DFT results

Compound	Symmetry	Case	Functional	Remark	Result
gas-phase reaction [MgEt2]2 → 2 MgEt2	-	-	a collision-limit estimate on ωB97M(2)//PBE0-D3(BJ)	not checked against measurements	log10(k∞,max/s⁻¹) at 200 °C 7.4; log10(k∞,max/s⁻¹) at 300 °C 9.5; log10(k∞,max/s⁻¹) at 400 °C 11.0
gas-phase dissociation SiF2(NMe2) → SiF(NMe2) + F	-	-	r2SCAN-D4//ωB97X-D3(BJ)	not checked against measurements	bond dissociation energy at 0 K 4.72 eV
wurtzite GaN	P63mc, No. 186	point defect P_N, uncharged	DFT-r2SCAN	-	P-Ga bond length (3 nearest Ga atoms) 2.20 angstrom; P–Ga stretching force constant for the 3 nearest Ga neighbors 12.4 eV/Å²; d(P–Ga) for the 4th nearest Ga atom 2.21 angstrom; k_stretch(P–Ga) for the 4th nearest Ga 11.5 eV/Å²
hydroxylated α-cristobalite SiO2(101) surface with a single-silanol density of 4.9 OH/nm²	-	etch step (*O)2SiF2 + H2O(g) → (*O)SiF2(OH) + *OH (H2O breaking the Si-O back bond; once the site has reacted with 1 HF), 1.63 nm² supercell	transition-state theory on ωB97M-V//r2SCAN+rVV10	r2SCAN+rVV10 missed its lab check on barriers; a higher saddle may lie on the way	log10 r (r in s⁻¹ per free site) from the gas phase at 1 Torr, 25 °C -10.9; log10 r (r in s⁻¹ per free site) from the gas phase at 1 Torr, 250 °C -5.6; log10 r (r in s⁻¹ per free site) from the gas phase at 1 Torr, 600 °C -2.6; log10 k (k in s⁻¹) at 25 °C, starting from the adsorbed state -10.2; log10 k (k in s⁻¹) at 250 °C, starting from the adsorbed state -0.6; log10 k (k in s⁻¹) at 600 °C, starting from the adsorbed state 4.5
aqueous conversion of [In(C10H12N2O8)(H2O)2]⁻ (dodecahedral, singlet, ligand bound by 2 amine N and 4 carboxyl O) to [In(C10H12N2O8)]⁻ (octahedral, singlet, ligand bound by 2 amine N and 4 carboxyl O)	-	balanced by liquid water; ligand, in any protonation state: ethylenediaminetetraacetate	ωB97M-V/SMD//B3LYP-D4 with no outer waters	not checked against measurements	standard Gibbs free energy change at 25 °C -1.3 kJ mol⁻¹
silicon (100)-(2×1) surface, dimer dangling bonds each saturated by one H	-	reaction Si-H* + Si(nPr)Cl3 → Si-Si(nPr)Cl2* + HCl (ligand exchange on a hydrogen-ended surface), 1.18 nm² supercell	RPBE//r2SCAN+rVV10	not checked against measurements	binding energy before reaction (negative if bound) 0.24 eV; energy of reaction between isolated reactants and isolated products 1.11 eV; E(adsorbed products) − E(separated reactants), before desorption 1.12 eV; energy needed to release the adsorbed product into the gas phase -0.02 eV
electron attachment to an isolated C2HF5 molecule with dissociation into neutral CF3 and the CHF2⁻ anion	-	parent molecule: pentafluoroethane	CCSD(T)//ωB97X-D3(BJ)	not checked against measurements	thermochemical reaction threshold ΔE(0 K) 3.41 eV
MoCl5 on Ru(0001) with one hcp-hollow O per four surface Ru atoms in a (2×2) arrangement	-	coverage 0.99 per nm², reacted: split into MoCl4 (on Ru) and Cl (on Ru), 1 Mo-Cl bond opened	rev-vdW-DF2	not checked against measurements; other products may be lower	reactive chemisorption energy, gas-phase reference (negative = exothermic) -4.65 eV
interstitial N at the Σ5 (210)[001] symmetric tilt grain boundary in CsCl-type NiAl	-	1.36 solute atoms per nm²	RPBE	not checked against measurements	energy of segregation from the same kind of site in bulk NiAl to the most stable site (negative if bound) -1.63 eV
a-HfO2 (6.7 OH/nm²)	-	reaction O-H* + Ru(PhEt)(Et-chd) → O-Ru(PhEt)(Et-chd·H)* (Ru(PhEt)(Et-chd) = (1-ethyl-1,4-cyclohexadiene)(ethylbenzene)ruthenium), surface cell area 1.19 nm²	r2SCAN+rVV10	a structure isn't fully relaxed; one patch of a glass that a learned potential made	d(H–C) of the new bond in the product 1.09 angstrom; d(Ru–O) of the new bond in the product 2.13 angstrom
amorphous InGaZnO4 (cooled at 270 K/ps)	-	O atom (bonded to 2 Ga and 1 Zn; 3.07 Å from the defect) at interstitial H (charge +1; as a hydroxyl; nearest metals Ga at 2.4 Å, Zn at 2.5 Å, Zn at 2.6 Å, In at 2.9 Å and Zn at 2.9 Å)	DFT-r2SCAN	not checked against measurements; a learned potential made the glass; includes a lasting rearrangement of the glass; without the cell's charged background, about 0.2 eV higher per unit of positive charge; with the core hole its sign may differ	O 1s BE shift (initial state only) vs. mean O BE of the defect-free film 0.64 eV; O 1s BE shift (initial state only, same atom, defective minus pristine) 0.20 eV
a-TiO2 (4.1 OH/nm²)	-	reaction O-H* + Ru(EtCp)2 → O-Ru(EtCp)* + EtCpH (Ru(EtCp)2 = bis(ethylcyclopentadienyl)ruthenium) at a full inhibitor layer of butanethiol (bound by BuSH + OH* → C4H9S* + H2O; 2.7 per nm²), surface cell area 1.46 nm²	HSE06-D3(BJ)//r2SCAN+rVV10	not checked against measurements; one patch of a glass that a learned potential made; the separated products may be too high	ΔE, separated reactants → separated products 1.99 eV
adsorbed CH3CCH on Rh(111)	-	-	detailed balance with unit sticking on optB88-vdW//rev-vdW-DF2	the same calculation in rev-vdW-DF2 missed its lab check on binding energies	log10(k_des/s⁻¹) at 200 °C -11.0; log10(k_des/s⁻¹) at 300 °C -6.1; log10(k_des/s⁻¹) at 400 °C -2.7
zinc-blende GaP	F-43m, No. 216	point defect H_i, N_defect = 1e20 cm^-3, charge state -1, free-carrier scattering omitted	HSE06 (partly with r2SCAN force constants) + T-matrix and Boltzmann transport	the same calculation in r2SCAN missed its lab check on dopants that give free carriers; the defect's scattering is probably a little low; may not be converged in the phonon mesh	phonon thermal conductivity at 300 K including only the defect's force-constant perturbation and not its mass 41.9 W/m·K
(110)-stacked superlattice of SrO and BaO, both in the sodium chloride structure	-	2 and 1 cation planes in turn, stress-free, space group Immm, pseudocubic axes a ≤ b, single domain at 0 K and fixed strain	r2SCAN+rVV10 with PBEsol's Born charges and ε∞	not checked against measurements	dielectric constant κ normal to the layers, averaged over the field range ±1 MV/cm 23.8; out-of-plane ΔP at E = 1 MV/cm 2.02 μC cm⁻²; capacitive energy density with an electric field of 1 MV/cm across the layers 1.01 J/cm³
the reaction SiClI3* → SiI3* + Cl* on Si-terminated tetragonal MoSi2(112)	-	-	harmonic transition-state theory on rev-vdW-DF2	this method missed its lab check on barriers; an adsorbate has partly split; the barrier may be far too high, as the path may not begin at the reactant's lowest pose; DFT didn't follow the whole path; an earlier saddle may be higher	log10 k_f(200 °C) in s⁻¹ 3.0; log10 k_f(300 °C) in s⁻¹ 4.6; log10 k_f(400 °C) in s⁻¹ 5.7
the gas-phase reaction HfCp2Cl2 + SiH(NH2)3 → HfHCpCl2 + Si(NH2)3(cyclo[CHCHCHCHCH])	-	second reactant: a molecular model of a hydride on nitride; surface modeled: silicon nitride	transition-state theory with Eckart tunneling on ωB97M-V//ωB97X-D3(BJ)	not checked against measurements	decadic logarithm of the reaction rate constant in cm³ per molecule per second at 100 °C in the high-pressure limit -40.1; decadic logarithm of the reaction rate constant in cm³ per molecule per second at 200 °C in the high-pressure limit -35.0; decadic logarithm of the reaction rate constant in cm³ per molecule per second at 300 °C in the high-pressure limit -31.7; decadic logarithm of the reaction rate constant in cm³ per molecule per second at 400 °C in the high-pressure limit -29.3
an N dangling bond (backed by two Si) near the interface of SiO2 on Si3N4	-	5.1 Å into the amorphous Si3N4 from interface 1	DFT-HSE06	one site in one model; this method missed its lab check	0/-1 CTL referenced to the VBM of amorphous Si3N4 1.28 eV
1.5% biaxially compressed SiO2/Si(001)	-	Si atom (bonded to 2 O at 1.65 Å and 2 Si at 2.31 to 2.37 Å; 0.7 Å into the amorphous SiO2 from the interface) in a stack	HSE06 ΔSCF	atoms' shifts narrowly missed their lab check; one small model of the interface; the frozen core made Si's shifts 12% too large in test molecules; includes this model's interface dipole	Si 2p core-level shift with respect to the mean binding energy in the silicon interior 1.90 eV
aqueous-phase GeH2(GeH3)-GeH3	-	reactant, before attack at the bond written as a dash	B3LYP-D4/C-PCM	-	Ge–Ge(leaving group) distance 2.437 angstrom
wurtzite AlN	P63mc	O on N's site, charge 0, spin 1/2, about Cs symmetry, nucleus: Al with 1 O at 1.85 Å and 3 N at 1.86 to 1.89 Å, 3.21 Å from the atom with the most spin	DD-PBE0 on HSE06 geometries	this charge is never the stable one; the isotropic part lacks core polarization	a_iso(²⁷Al) 24.5 MHz; axial part b of the aluminum-27 hyperfine interaction (A∥ = A_iso + 2b) 1.68 MHz
amorphous InGaZnO_x (In/Ga/Zn molar ratio 5/1/6)	-	Zn atom (bonded to 4 O; 3.05 Å from the defect) at an O vacancy (charge +2; the missing O was bonded to 2 In and 1 Zn; nearest metals Zn at 2.1 Å, In at 2.4 Å, In at 2.4 Å, Zn at 3.0 Å and In at 3.3 Å)	DFT-r2SCAN	such values missed their lab check; a learned potential made the glass; includes a lasting rearrangement of the glass	⁶⁷Zn C_Q 7.8 MHz; EFG tensor asymmetry 0.80
unimolecular decomposition of N2H4(g) to N2H3(g) and H(g)	-	parent molecule: hydrazine	ωB97M-V//ωB97X-D3(BJ)	not checked against measurements	bond dissociation energy at 0 K 3.42 eV
perovskite SrTiO3 with 2 Na for Sr and 1 O vacancy in 4 formula units	-	lowest arrangement found, stress-free, space group Cm	r2SCAN+rVV10	not checked against measurements	O contribution to the valence band maximum 0.98; CBM Ti fraction 0.94; CBM O fraction 0.05
interstitially incorporated Rh in amorphous W2N	-	largest interstitial voids as initial sites, relaxed, arithmetic mean over sites	DFT-r2SCAN	this method missed its lab check; a learned potential made the glass; the glass settled further at some sites; single hops understate the barrier to diffusion	minimum migration energy for one hop 1.77 eV; formation energy of the saddle-point configuration of the lowest-barrier hop, with μ_Rh = E(bulk Rh) 1.56 eV
beta-Si3N4	P63/m	Ti on Si's site, charge -2, spin 1, about Cs symmetry, nucleus: Ti with 5 N at 1.96 to 2.67 Å, part of the defect and with the most spin	r2SCAN on HSE06 geometries	-	spin density integrated over the atom's Voronoi cell 1.399 electrons
ring-opening reaction between aqueous OH⁻ and the strained-SiO2 model compound SiF2O(SiH2O) via Si–O scission at SiF2-O	-	microsolvated by 3 extra waters, 1 mol/L etchant, associative route	r2SCAN-D4/SMD//B3LYP-D4	this method missed its lab check; no saddle was found, so a constrained structure stands in for it; in ωB97M-V/SMD it lies below a neighboring minimum, so is no barrier from that side	free energy of TS1 (Si–O formation with H transfer) relative to the isolated reactants at 25 °C 32.8 kJ mol⁻¹
Ir(CH2CHCH2)(CO)3 adsorbed at the (011) face of IrSi with Si termination (axis convention b < a < c)	-	-	rev-vdW-DF2	-	shortest interfacial Ir–Si bond, adsorbate Ir to surface Si 2.62 angstrom; minimum Ir-Ir bond length between adsorbate and surface 2.96 angstrom; shortest interfacial C–Si bond, adsorbate C to surface Si 1.92 angstrom; shortest interfacial C–Ir bond, adsorbate C to surface Ir 1.98 angstrom; shortest interfacial O–Si bond, adsorbate O to surface Si 1.84 angstrom; longest intra-adsorbate Ir-C bond length 2.28 angstrom
out-diffusion of nitrogen at the (111) face of platinum	-	N_sub → N_ads at 2.1 atoms nm⁻², minimum-energy sites, subsurface site taken within the first 2.15 Å	BEEF-vdW on rescaled rev-vdW-DF2 geometries	-	overall ΔE‡ (no ZPE correction) 0.17 eV
NiSi2	Fm-3m	Ta on Ni's site	RPBE	not checked against measurements	triply degenerate eigenvalue of the elastic dipole tensor (> 0 for dilatation of the crystal) 12.7 eV
Mn–La pair (neutral atoms, isolated)	-	lowest-energy electronic solution found, vs. two non-interacting atoms	scalar-relativistic LDA	not checked against measurements	pair potential V(r) at r = 0.7 Å 638.7 eV; pair potential V(r) at r = 0.8 Å 380.2 eV; pair potential V(r) at r = 0.9 Å 223.4 eV; pair potential V(r) at r = 1 Å 131.1 eV; pair potential V(r) at r = 1.1 Å 77.15 eV; pair potential V(r) at r = 1.2 Å 44.85 eV
bilayer of H-MoSTe (S-Mo-Te from the bottom) on MoSe2 in AbA AcA stacking	-	anion positions in capital letters, lowest plane first, strained to remove the lattice mismatch	rev-vdW-DF2	not checked against measurements; sensitive to the choice of valence shells	E − E(AbA BaB) 75.62 meV per unit cell; interlayer spacing d (between the facing atomic planes) 3.646 angstrom